compound, case, functional, remark, average initial-state O 1s BE shift vs. the same atoms in the defect-free cell [eV]
amorphous InGaZnO4 of low density (4.75 g/cm³), "13 O atoms (those within 4 Å of the defect) at an O vacancy holding two H (charge 0; as two H on metals; the missing O was bonded to 2 In and 1 Zn; nearest metals In at 2.1 Å, In at 2.5 Å, Zn at 2.5 Å, Zn at 2.6 Å and Zn at 3.7 Å)", r2SCAN, not checked against measurements; a learned potential made the glass, 0.00